First-principles data

F at the coincidence interface of Ir(111) with Ti(0001), most stable site, one solute atom per 1.02 nm², matched at 16:13 surface cells, rotated by 13.9°, Ti strained by 2.7% and 2.7% by r2SCAN (remark: an idealized interface, with no sites tried inside the Ti; the interface's composition is only metastable; a lower structure may exist; a lower, rearranged form isn't counted) => shortest F-Ti distance from the solute 2.01 Å, magnetic moment of the F solute (Hirshfeld) 0.00 Bohr magnetons, atomic volume of the F solute (Voronoi) 12.2 Å3